{"compound": "CH3CO* fragmentation step giving CH3* + CO* on an Ir(100) slab", "method": "RPBE//rev-vdW-DF2", "activation barrier from the adsorbed reactant [eV]": 1.35}
{"compound": "CH3CH2CH* → CH3CH2C* + H* step on the (001) face of Al/Cu-terminated η2-CuAl, indexed with b < c < a", "method": "RPBE//rev-vdW-DF2", "activation barrier from the adsorbed reactant [eV]": 1.77}
{"compound": "H transfer from adsorbed CH3N(CH3)CH2C(CH2)O to the Ni/Si-terminated NiSi(010) surface (unit cell with b < a < c) to give CH3N(CH3)CHC(CH2)O* and H*", "method": "optB88-vdW//rev-vdW-DF2", "remark": "the same calculation in rev-vdW-DF2 missed its lab check", "activation barrier from the adsorbed reactant [eV]": 0.70}
{"compound": "reaction dmap* → CH3N(CH3)CH2C(CH3)O* + H* on Al/Ni-terminated NiAl(110) precovered with 6.4 O per nm²", "system": "0.94 nm² cell, dmap: 1-dimethylamino-2-propoxide", "method": "optB88-vdW//rev-vdW-DF2", "remark": "the same calculation in rev-vdW-DF2 missed its lab check on clean surfaces' barriers; the barrier may be too high, as the path starts above the reactants' lowest state; the surface itself rearranges; the search may have missed a lower arrangement of the layer", "activation barrier from the adsorbed reactant [eV]": 1.44, "energy of the transition state less that on the clean surface, both relative to the gas [eV]": -0.55}
{"compound": "the reaction Ni(CO)4* → Ni(CO)3* + CO* on Si-terminated NiSi2(111) precovered with 5.2 I per nm²", "system": "1.15 nm² cell", "method": "RPBE//rev-vdW-DF2", "remark": "only an estimate, as no saddle converged; the reactant is unbound in this method, so this means little", "activation barrier from the adsorbed reactant [eV]": 2.29}
{"compound": "Al(CH3)2Cl* → Al(CH3)Cl* + CH3* on the (110) face of RhAl, Al/Rh-terminated, with 11.9 F nm⁻² preadsorbed", "system": "lateral cell area: 1.01 nm²", "method": "RPBE//rev-vdW-DF2", "remark": "the surface itself rearranges; the layer rearranges into a higher form than its reference, and a lower one may exist; an adsorbed state may be short-lived; it may split as it lands; the layer has a lower arrangement that the search missed; the saddle has no imaginary mode on a rigid slab; may include a further rebuilding of the surface", "activation barrier from the adsorbed reactant [eV]": 0.00}
{"compound": "the reaction Ru(cymene)(chd)* → Ru(cymene)* + chd* on Ru(0001) precovered with 3.8 NH per nm²", "system": "1.59 nm² cell, chd: 1,3-cyclohexadiene, cymene: p-cymene", "method": "RPBE//rev-vdW-DF2", "remark": "the path may rise further; only an estimate, as no saddle converged; the reactant is unbound in this method, so this means little", "activation barrier from the adsorbed reactant [eV]": 2.25}
{"compound": "surface reaction Rh(CH2CHCH2)(CO)2_ads → Rh(CH2CHCH)(CO)2_ads + H_ads on Rh(211) with 7.5 × 10¹⁴ cm⁻² of preadsorbed O", "system": "lateral cell area: 1.07 nm²", "method": "r2SCAN+rVV10//rev-vdW-DF2", "remark": "the same calculation in rev-vdW-DF2 missed its lab check on clean surfaces' barriers; the layer rearranges into a higher form than its reference, and a lower one may exist; the slab's lower magnetic state isn't used", "activation barrier from the adsorbed reactant [eV]": 0.61, "energy of the transition state relative to the gas-phase reactant [eV]": -2.39}
{"compound": "reaction SiCl* → Cl* + Si* on Ru/Si-terminated CsCl-type RuSi(110) precovered with 14.4 Si per nm²", "system": "lateral cell area: 0.97 nm²", "method": "RPBE//rev-vdW-DF2", "remark": "the surface itself rearranges; an adsorbed state may be short-lived; the barrier may be too high, as the path starts above the reactants' lowest state; the saddle has no imaginary mode on a rigid slab", "activation barrier from the adsorbed reactant [eV]": 1.06, "reverse activation barrier from the separately adsorbed products [eV]": 1.07}
{"compound": "reaction Hf(MeCp)* → Hf* + (MeCp)* on Si-terminated HfSi(210) (axes b < c < a)", "method": "rev-vdW-DF2", "remark": "this method missed its lab check; a much lower path may exist", "activation barrier from the adsorbed reactant [eV]": 2.00}
{"compound": "dissociation of adsorbed (CH3)2NNH2 into adsorbed CH3N(CH2)NH2 and H on N(CH3)2-precovered Mo(110) (4.5 N(CH3)2 per nm²)", "system": "lateral cell area: 1.12 nm²", "method": "r2SCAN+rVV10//rev-vdW-DF2", "remark": "the same calculation in rev-vdW-DF2 missed its lab check on clean surfaces' barriers; the layer rearranges into a higher form than its reference, and a lower one may exist; the barrier may be too high, as the path starts above the reactants' lowest state", "activation barrier from the adsorbed reactant [eV]": 0.84}
{"compound": "Al(CH3)2Cl* → Al(CH3)2* + Cl* on I-precovered Al/Sc-terminated Al3Sc(111) (5.2 I/nm²)", "system": "lateral cell area: 1.16 nm²", "method": "rev-vdW-DF2", "remark": "this method missed its lab check on clean surfaces' barriers; the layer rearranges into a higher form than its reference, and a lower one may exist; the saddle has no imaginary mode on a rigid slab", "activation barrier from the adsorbed reactant [eV]": 0.41}